* potassium ytterbium bromide KYbBr3 [Pm-3m, no. 221], (111) biaxial strain, ε_∥ = +1.5%, ε_⊥ = 0: DFT-PBEsol (remark: doubtful) directional harmonic mean hole mass ⟨1/m_h*⟩⁻¹ 1.335 m_0